Simulation summary

Task: estimate the hybrid DFT (HSE06) result for the (001) surface of Pb1 Te4 Y2 (C2/m) (6.8 Å thick film).
Answer: electron affinity 5.2 eV

Q: What does DFT-PBEsol give for SnSi5Ge6 (P2)?
A: The computed widest gap near the Fermi level is 0.343 eV and the computed gap between filled and empty levels is 0.343 eV.

Q: What does AM05 give for a W-on-Zr substitution in monoclinic zirconia (P21/c) (1 in every 8 substituted)?
A: The net spin moment of the cell is 1.999 μB.

Task: estimate the DFT-PBEsol result for Pd8 Sb1 Zn2 (C2/m).
Answer: density of states within about 0.4 eV of the Fermi level 0.486 states/eV per atom, shear modulus (Hill average) 46.99 GPa, Young's modulus (Hill average) 129.4 GPa, Poisson's ratio (Hill average) 0.377, longitudinal speed of sound in a polycrystal 4.598 km/s and transverse speed of sound in a polycrystal 2.042 km/s